DFT results

transition-state theory on rev-vdW-DF2//r2SCAN+rVV10 (no better than guessing on published processes) predicts that the initial uptake of MoO2Cl2 after the inhibitor (dimethylamino)trimethylsilane (100 Pa; a layer with a one-molecule gap in each cell wherever it stays) on Si(110), with one H on each top Si atom versus amorphous HfO2 with 6.7 OH per nm² (10 Pa precursor partial pressure) (remark: this method missed its lab check on sticking probabilities; first steps on ideal surfaces, not a film's selectivity; one patch of a glass that a learned potential made; the limits are for a further step that takes 1 s or no time; this approach missed its lab check on selectivity) has a lower limit of log10 of the uptake rate on H-terminated Si(110) over that on HfO2 (250 °C) of -10.8 and a upper limit of log10 of the uptake rate on H-terminated Si(110) over that on HfO2 (250 °C) of -9.4.